First-principles data

BeCdSi2P4 (I-4) was studied in GW (G0W0@r²SCAN), where its calculated band gap equals 2.25 eV.
Within r²SCAN, tetragonal MgCu4P3 (P4/mmm) is found to have a reflectance (450 nm) of 41 %, a reflectance (550 nm) of 38 %, a reflectance (633 nm) of 35 % and a reflectance (650 nm) of 36 %.
rhombohedral NaRa3PdO6 (R-3c) was studied in r²SCAN, where its mean Bader basin volume (Na) equals 8.6 Å³, its mean Bader basin volume (Ra) equals 26.6 Å³, its mean Bader basin volume (Pd) equals 10.6 Å³ and its mean Bader basin volume (O) equals 14.6 Å³.
Within r²SCAN, monoclinic La3Pt4Al7 (C2/m) is found to have a resistivity times mean free path along worst axis of 36.5 ×10⁻¹⁶ Ω m².
Within r²SCAN, Zr3Au2Zn (P4/mmm) is found to have a plasma frequency of 3.20 eV, a rms Fermi velocity of 3.44 ×10⁵ m/s, a resistivity times mean free path of 18.0 ×10⁻¹⁶ Ω m², a lowest plasma frequency of 1.39 eV, a highest plasma frequency of 3.80 eV and a resistivity times mean free path along best axis of 12.9 ×10⁻¹⁶ Ω m².
Within r²SCAN+rVV10, trigonal InPu2Br6 (P-31m) is found to have an energy above hull of 94 meV/atom, a cohesive energy of 3.73 eV/atom, a density of 5.36 g/cm³ and a formation energy with spin-orbit coupling of -1.575 eV/atom.
Within r²SCAN+U, monoclinic Li3MnAsO6 (C2) is found to have a mean Bader charge (Li) of 0.90 e, a mean Bader charge (Mn) of 1.99 e, a mean Bader charge (As) of 2.84 e and a mean Bader charge (O) of -1.26 e.
Within r²SCAN, tetragonal SrMg2ZnGa (I4mm) is found to have a resistivity times mean free path along worst axis of 12.6 ×10⁻¹⁶ Ω m².